DFT results

Compound	System	Theory	Remark	Segregation energy from an interstitial site in bulk Ru (negative if bound) (most stable site) [eV]
N at the symmetric [1-210] tilt grain boundary with (10-11) boundary plane in hcp Ru	one solute atom per 0.66 nm²	DFT (r2SCAN)	this method missed its lab check	-0.69